{"compound": "MgZnPb2As4", "space_group": "I-4", "system": "+1.2% uniaxial strain along [100]", "method": "r2SCAN meta-GGA", "volume per atom [Å3/atom]": 28}
{"compound": "ZrNi2Si2", "space_group": "I4/mmm", "system": "(001) biaxial strain, ε_∥ = +2.4%, ε_⊥ = 0", "method": "r2SCAN meta-GGA", "remark": "without LO-TO splitting", "highest optical phonon frequency at Γ [1/cm]": 455}
{"compound": "RbHgScF6", "space_group": "P312", "system": "+1.2% uniaxial deformation along [11-20]", "method": "r2SCAN meta-GGA", "minimum optical phonon frequency ω_min at the Γ point (imaginary modes negative) [1/cm]": 42.02, "relative permittivity ε_r (electronic contribution, averaged over directions)": 2.143, "orientationally averaged refractive index in the long-wavelength limit": 1.464}
{"compound": "Sr3CaAu4Sb4", "space_group": "Fmm2", "method": "PET-OMAD-S (machine-learned potential)", "bulk modulus [GPa]": 53}
{"compound": "Zr2PdAu3", "space_group": "P4mm", "method": "DFT (PBEsol)", "bulk modulus [GPa]": 172}
{"compound": "CdCu4", "space_group": "I4/m", "method": "HSE06 hybrid DFT", "calculated electronic band gap [eV]": 0.0}
{"compound": "Co4ZrTaSi4", "space_group": "Cmmm", "system": "-1.6% biaxial strain in the (001) plane", "method": "PET-MAD-S 1.6 (machine-learned potential)", "remark": "without LO-TO splitting", "highest optical phonon frequency at Γ [1/cm]": 576}
{"compound": "InGa3N2As2", "space_group": "P3m1", "method": "MS-PBEl", "formation energy from the elements [eV/atom]": 0.1}
{"compound": "Cu2CdGeSeTe3", "space_group": "Cm", "system": "(001)-plane biaxial strain: -0.75%", "method": "HSE06 hybrid DFT", "calculated electronic band gap [eV]": 0.7}
{"compound": "Fr2Na3I2Br3", "space_group": "C2/m", "method": "r2SCAN meta-GGA", "minimum optical phonon frequency ω_min at the Γ point (imaginary modes negative) [1/cm]": 28.65, "relative permittivity ε_r (electronic contribution, averaged over directions)": 2.772, "orientationally averaged refractive index in the long-wavelength limit": 1.665}
{"compound": "PdB", "space_group": "Cmcm", "system": "at the lattice parameters of NiB", "method": "vdW-DF-cx", "calculated electronic band gap [eV]": 0.0}
{"compound": "SrPbO3", "space_group": "I4/mcm", "method": "DFT (PBEsol)", "highest zone-center phonon frequency of the computed cell [1/cm]": 623.8}